YAl₃O₆ (R3, No. 146) by LDA (remark: doubtful: it includes the strain energy of another functional's geometry) → energy of formation -3.5 eV per atom
Na₂TaNbO₆ (P4/mmm, No. 123) by RPBE (remark: doubtful) → mean electron mass 0.42 electron masses
aluminum niobate (AlNbO₄) (P-1, No. 2) by PBEsol → volume 12 Å³ per atom
W₃MoO₁₂ (P4/mmm, No. 123) by SevenNet-0 (machine-learned potential) → lowest optical phonon at the zone centre (negative if imaginary) -228.7 cm⁻¹
gallium oxide (Ga₂O₃) (R-3c, No. 167), on the lattice of Sc2O3 by PBE → mean distance to the nearest neighbour 2.071 Å, mean distance from the Ga site to its 6 nearest neighbours 2.149 Å
tetranickel nitride (Ni₄N) (P-43m, No. 215), +2% biaxial strain in the (001) plane by PBEsol → density of states within about 0.2 eV of the Fermi level 0.882 states/eV per atom, energy relative to the unstrained cell 0.331 meV/atom, mean in-plane stress, positive in tension 0.289 GPa
AgHg₂GaS₄ (Pmn2₁, No. 31) by PBEsol → energy of formation -0.4 eV per atom
Sr₂HfSnO₆ (I4/m, No. 87), -1.5% biaxial strain in the (001) plane by SevenNet-0 (machine-learned potential) → energy relative to the unstrained cell 5.050 meV/atom, mean in-plane stress, positive in tension -3.965 GPa
Li₄CaCdGe₂ (R-3m, No. 166) by PBEsol (remark: doubtful: it includes the strain energy of another functional's geometry) → energy of formation -0.3 eV per atom
Zn₃Mn (Pm-3m, No. 221) by PET-OMat-S (machine-learned potential) (remark: not the ground state) → lowest optical phonon at the zone centre (negative if imaginary) 156.6 cm⁻¹
Hf₂WMo₂C₅ (R-3m, No. 166), -2% biaxial strain in the (0001) plane by PET-OMat-S (machine-learned potential) → energy relative to the unstrained cell 14.23 meV/atom, mean in-plane stress, positive in tension -10.40 GPa
fcc palladium by EAM (force field) → shear modulus (Hill average) 49.38 GPa, Young's modulus (Hill average) 136.6 GPa, elastic constant C11 232.8 GPa, elastic constant C12 175.7 GPa, elastic constant C44 71.30 GPa, Poisson's ratio (Hill average) 0.383 [expt.: shear modulus = 46 GPa, Young's modulus = 112 GPa (fcc, 298 K), C11 = 227.1 GPa (single crystal, 300 K), C12 = 176.1 GPa (fcc, 0 K), C44 = 71.7 GPa (fcc, 298 K), Poisson's ratio = 0.39 (fcc, 298 K, annealed)]
PbTi₂SnO₆ (P4/mmm, No. 123), at 4.5 GPa by PBEsol (remark: doubtful) → mean electron mass 0.63 electron masses
Al₅PAs₄ (R3m, No. 160) by HSE06 → calculated band gap 2.1 eV
TiMoN₂ (P-6m2, No. 187) by PBE+D2 → calculated band gap 0.0 eV
WMoN2 (P-3m1) by PBE → lattice constant a 2.857 Å, lattice constant c 5.751 Å, density 12.57 g/cm³, mean distance to the nearest neighbour 2.186 Å, shortest distance from Mo to its first shell of neighbours 2.193 Å, longest distance from Mo to its first shell of neighbours 2.193 Å